diamond(111), with one H on each top C atom, after replacing 9.1 H per nm² by Cl, 0.88 nm² cell by r²SCAN+rVV10 (remark: from a provisional projection) → average back-bond ICOHP to C before surface modification (bonds that stay intact, surface C that receives 1 added Cl) -10.78 eV, bond-averaged ICOHP for intact back bonds from surface C with 1 added Cl to neighboring C, after modification -10.76 eV